Calculations on tetragonal RbAu4In2 (space group I4/mcm) (+1.6% uniaxial strain along [001], other dimensions held) with DFT (r2SCAN) yield an average distance from each atom to its closest neighbor of 2.885 Å, a minimum first-shell distance around In of 2.821 Å and a first-shell In bond distance (max.) of 2.980 Å.

With DFT (r2SCAN), we obtain for tetragonal Si2CGe (space group I-42d) (+2% biaxial strain in the (001) plane, other dimensions held) an average distance from each atom to its closest neighbor of 2.077 Å, a minimum first-shell distance around C of 1.975 Å and a first-shell C bond distance (max.) of 1.975 Å.

With DFT (r2SCAN), we obtain for monoclinic YScTa2O8 (space group P2) (+1.5% biaxial strain in the (010) plane, other dimensions held) an average distance from each atom to its closest neighbor of 1.983 Å, a minimum first-shell distance around O of 1.899 Å and a first-shell O bond distance (max.) of 2.359 Å.

Calculations on rock-salt ZrN (space group Fm-3m) with DFT-PBE (remark: doubtful) yield an average distance from each atom to its closest neighbor of 2.300 Å.